## a 5-layer stack of BN in Ab Ca Ab Ba Ab stacking, sites lettered from the bottom, anions in capitals
DFT-LDA results
remark: not checked against measurements
lattice constant a (taken from the isolated layer and kept fixed): 2.489 angstrom
potential step (top vacuum minus bottom vacuum): -1.2 mV
2D polarization Pz (+z upward, normal to the layers): -0.011 pC/m

## a-InGaZnO4 + 1 H2O (incorporated molecularly or as 2 OH), at a site beside a void where it rests at charge 0 as two hydroxyls, with O bonded to Zn at 2.03 Å, Zn at 2.20 Å, In at 2.29 Å, and O bonded to In at 2.18 Å, In at 2.19 Å, Fermi level at the conduction band minimum, against water vapour
HSE06 hybrid DFT results
remark: a learned potential made the glass; not checked against measurements, and a related check on crystals missed; without dispersion; one site in one model
formation energy of the defect in the 0 charge state: -1.17 eV

## an O dangling bond (backed by two Al) near the interface of amorphous Al2O3 on monolayer MoS2, 1.2 Å into the amorphous Al2O3 from interface 1
HSE06+D3(BJ) results
remark: one site in one model; this method missed its lab check
isotropic hyperfine coupling constant A_iso of the 17O nucleus with the most spin density, charge state 0: -38.3 MHz

## alpha-quartz SiO2 [P3221], C on O's site next to Ga on Si's site, charge 0, spin 1/2, about C1 symmetry, nucleus: Ga with 2 O at 1.75 to 1.77 Å and 1 C at 1.89 Å, part of the defect, 1.89 Å from the atom with the most spin
r2SCAN on HSE06 geometries results
CQ(⁶⁹Ga): 112 MHz
net unpaired spin inside the atomic Voronoi polyhedron: 0.003 electrons

## Pca2_1 ZrO2 (100) slab in vacuum (6 cation layers), polar axis c, 1×2 cell, bare, doped with 2 N for O and 1 O vacancy per 51 Å² cell, dopants in the middle layers
one-shot HSE06 on r2SCAN+rVV10 orbitals and geometries results
remark: not checked against measurements; the doped film is only metastable; the k-mesh can miss a band edge
ionization energy of the surface with the higher vacuum level: 7.79 eV
ionisation potential referenced to the lower of the two faces' vacuum levels: 7.63 eV
E_vac − E_CBM at the surface with the higher vacuum level: 3.35 eV
electron affinity (EA) on the lower-vacuum-level side: 3.19 eV
theoretical VBM–CBM gap (counting any surface states): 4.44 eV

## breaking of the silicon-silicon bond in SiH2(OH)-Si(SiH3)3 (a molecular model of silicon) by HF under aqueous conditions, associative pathway, 3 additional explicit waters, etchant concentration 1 mol/L
LC-ωPBE-D3(BJ)/SMD//B3LYP-D4 results
remark: this method missed its lab check; in ωB97M-V/SMD it lies below a neighboring minimum, so is no barrier from that side
Gibbs free energy of TS3 (H transfer) relative to the separated reactants at 25 °C: 55.9 kJ/mol

## rutile TiO2 with 3 Zr for Ti in 8 formula units, one quasi-random cell, stress-free, space group Cm, the ideal rutile cell's axes a ≤ b
r2SCAN+rVV10 results
remark: not checked against measurements; the cell is polar, so this may be a frozen ferroelectric's response; undoped rutile TiO2 comes out much too soft; includes local shifts around the defects
polarization P from ionic displacements and formal charges: 13.1 μC/cm2

## surface reaction Rh(CH2CHCH2)(CO)2* + H* ⟶ Rh(CO)2* + CH3CHCH2* on the Rh(111) slab
RPBE//rev-vdW-DF2 results
remark: DFT didn't follow the whole path
activation energy relative to the separately adsorbed reactants: 1.52 eV

## vacancy-compensated Cd-doped Pca2₁ Hf0.5Zr0.5O2, Cd on 9.38% of cation sites and vacancies on 4.69% of O sites, no applied stress, random alloy modelled by one Zr15Hf14Cd3O61 SQS, single-domain, axis convention: 1 the longest axis, 3 parallel to P on the fluorite-referenced branch
r2SCAN+rVV10 results
remark: not checked against measurements; the polar phase is strongly distorted; a more distorted form of the stress-free polar phase is lower; functionals disagree widely
piezoelectric constant e33: -0.48 C m⁻²

## amorphous gallium zinc oxide (5:1 Ga:Zn) with one O replaced by N, at an O site with original Ga–O bond lengths of 1.86, 1.89 and 1.98 Å
HSE06 (relaxed in HSE06) results
remark: a learned potential made the glass; not checked against measurements, and a related check on crystals missed; one site in one model; may include the glass's own relaxation
effective correlation energy U: 0.28 eV

## SiH3N(C(CH3)(NCH3))(CH3) adsorbed on Sc/Si-terminated ScSi(010) (axes c < a < b)
r2SCAN+rVV10//rev-vdW-DF2 results
remark: the same calculation in rev-vdW-DF2 missed its lab check on binding energies
adsorption free energy in the harmonic approximation at 200 °C and 10 Pa: -0.96 eV
adsorption free energy in the harmonic approximation at 300 °C and 10 Pa: -0.63 eV
adsorption free energy in the harmonic approximation at 400 °C and 10 Pa: -0.30 eV

## Ru2Al3 [I4/mmm], 0.2 at.% Al-rich
r2SCAN + dilute-defect thermodynamics results
remark: this method missed its lab check on diffusion in compounds; a lower path may exist; uses lower magnetic states in which it wasn't relaxed
c-axis effective activation energy for diffusion mediated by Al vacancies at 300 °C, E_f + Em: 5.17 eV
c-axis effective activation energy for diffusion mediated by Ru vacancies at 300 °C, E_f + Em: 7.60 eV
Arrhenius activation energy of Dc for the Ru antisite-vacancy pair at 300 °C, including defect formation and migration: 9.00 eV
effective diffusion activation energy parallel to c at 300 °C, divacancy mechanism, including formation and migration terms: 5.66 eV
effective activation energy of Al interstitial diffusion along the c axis at 300 °C (formation + migration): 6.48 eV
effective activation energy of Ru interstitial diffusion along the c axis at 300 °C (formation + migration): 7.87 eV

## non-polar orthorhombic (Pbcn) Hf0.5Zr0.5O2 with Nb on 12.5% of the cation sites and N on 6.25% of the anion sites, stress-free, one quasi-random Hf14Zr14Nb4O60N4 cell
DFT (PBEsol) results
remark: not checked against measurements
relative energy (polar Pca2_1 phase = 0): 76.9 meV per formula unit

## the gas-phase dissociation ZnHMe⁺ → ZnMe⁺ + H
ωB97M-V//ωB97X-D3(BJ) results
remark: not checked against measurements
energy change on dissociation at 0 K: 1.16 eV

## S atom at the Cu/Ta2N coincidence interface with Cu(111) parallel to Ta-terminated trigonal Ta2N(0001), 1 solute per 0.72 nm², 13:9 surface unit cell match, twist angle 13.9°, Ta2N strain -1.2% and -1.2%
r2SCAN meta-GGA results
remark: this method missed its lab check; an idealized interface, with no sites tried inside the Ta2N; the conductor would break within itself first
Rice-Wang strengthening energy per solute atom (positive = strengthening, negative = embrittling), solute remaining on the Cu surface: -1.35 eV
work of separation with solute minus that without, per area (solute on the Cu side of the fracture): -0.30 J m⁻²

## dissociative ionization of gaseous TiHF2 into TiF2 + H⁺ + 2 e⁻ by electron impact
CCSD(T)//ωB97X-D3(BJ) results
remark: not checked against measurements
thermochemical threshold Eth(0 K): 16.46 eV

## diamond cubic silicon, cadmium at a substitutional site, charge -1, spin 1/2, about Cs symmetry, nucleus: Si with 4 Si at 2.35 to 2.36 Å, 6.07 Å from the atom with the most spin, mean of 2 alike
PBEsol on HSE06 geometries results
remark: sensitive to the k-mesh
net unpaired spin inside the atomic Voronoi polyhedron: 0.026 electrons

## the gas-phase reaction Ti(OEt)4 + H2S → Ti(OEt)3(SH) + EtOH
CCSD(T)//PBE0-D3(BJ) results
remark: not checked against measurements
reaction enthalpy at 298 K: 32.2 kJ/mol

## Ti(CH3)Cl3* + H* -> TiCl3* + CH4* on N/Ti-terminated TiN (100)
harmonic transition-state theory on optB88-vdW//rev-vdW-DF2 results
remark: the same calculation in rev-vdW-DF2 missed its lab check on barriers
common logarithm of the rate constant of the forward reaction in s⁻¹ per site, at 200 °C and unit coverages: 7.1
common logarithm of the rate constant of the forward reaction in s⁻¹ per site, at 300 °C and unit coverages: 8.2
common logarithm of the rate constant of the forward reaction in s⁻¹ per site, at 400 °C and unit coverages: 8.9
log10(k_rev/s⁻¹) at 300 °C, per site at unit coverages: 6.7

## otherwise H-covered Ge(110), reaction CH3* + H* → CH4(g) (recombinative desorption) at two bonded surface atoms (Ge-CH3 and Ge-H), 1.36 nm² cell
transition-state theory on rev-vdW-DF2//r2SCAN+rVV10 results
remark: r2SCAN+rVV10 missed its lab check on barriers; a higher saddle may lie on the way; the surface rearranged as it relaxed
log10 of the rate constant in s⁻¹ at 300 °C: -6.1
log10 of the rate constant in s⁻¹ at 400 °C: -3.2
log10 of the rate constant in s⁻¹ at 500 °C: -1.0

## a-HfO2 slab with 6.7 surface OH per nm², reaction O-[C6H11]* + Ru(EtCp)2 → O-Ru(EtCp)* + [C6H11]EtCp (Ru(EtCp)2 = bis(ethylcyclopentadienyl)ruthenium) at a full inhibitor layer of 3-hexyne (bound by hexyne + H* → C6H11*; 2.5 per nm²), less one molecule per cell,, 1.19 nm² periodic slab model
ωB97M-V//r2SCAN+rVV10 results
remark: not checked against measurements; one patch of a glass that a learned potential made
ETS relative to the separated reactants: 2.75 eV
reaction energy with the products still adsorbed, referenced to the separated reactants: 1.67 eV
net reaction energy with reactants and products at infinite separation: 2.89 eV

## SiO2/Si(110) stack, Si atom (bonded to 3 Si at 2.35 to 2.40 Å; 2.2 Å from the defect's centre; 4.6 Å into the Si from the interface) at a Si vacancy (charge -1; spin moment 1 μB; 4.8 Å into the Si from the interface) in a stack
r2SCAN ΔSCF on HSE06 geometries results
remark: atoms' shifts narrowly missed their lab check; one small model of the interface; the mean of any spin-split line; includes a move of the unpaired electrons, which photoemission may not show; the frozen core made Si's shifts 12% too large in test molecules
change in the same atom's Si 2p binding energy on introducing the defect: -0.99 eV

## B at the Σ3 (112) coherent twin (symmetric tilt about [1-10]) in bcc Mo, interstitial site, solute coverage 2.74 atoms/nm²
PBEsol + Landauer transport results
remark: the same calculation in r2SCAN missed its lab check on pure metals' clean boundaries; may not be converged
excess specific resistance relative to the clean boundary: 0.058 fΩ m²
RA product: 0.706 fΩ m²
average electron reflection coefficient: 46.7 %
G/A (Landauer): 0.6609 ×10¹⁵ S/m²

## gas-phase reaction Zn(acac)2(PH3) → Zn(acac)2 + PH3, acac: acetylacetonato
ωB97M-V//PBE0-D3(BJ) results
remark: not checked against measurements; a ligand is only loosely held
bond dissociation enthalpy (BDE) at 298 K: 11.1 kJ/mol
Gibbs energy change on reaction at 298 K and 1 bar: -20 kJ/mol
Gibbs energy change on reaction at 500 K and 1 bar: -45 kJ/mol
Gibbs energy change on reaction at 700 K and 1 bar: -69 kJ/mol